First-principles data

crystal, symmetry, system, functional, ionization energy [eV]
silver(I) disulfate, P-1, "(001)-oriented surface, top layer O, then Ag, from the bulk band edges", HSE06, 7.67
NaFe(SO4)F·2H2O, P2_1/m, "(100)-oriented surface, top layer 2 H, then Na, from the bulk band edges", r²SCAN+U, 5.21
CaPtF6, P-31c, "(11-20) surface, ending in F over 2 F, from the bulk band edges", r²SCAN, 8.15
WLa6O12, R-3, "(21-34)-oriented surface, top layer 2 O, then La6WO8, from the bulk band edges", r²SCAN, 5.09